Within r²SCAN, the (110) face of Ti2RuNi2Al5 (P4/mmm, no. 123) (8.2-Å-thick slab) is found to have a ⟨d_NN⟩ of 2.531 angstrom, a slab thickness d between the centres of the outermost atoms of 6.409 angstrom and a shortest interatomic contact of 2.365 angstrom. Within mTASK, the (110) face of Tl2TeCl2Br4 (C2/m, no. 12) (11.9-Å-thick slab) is found to have a valence band maximum below the vacuum level of 6.6 eV.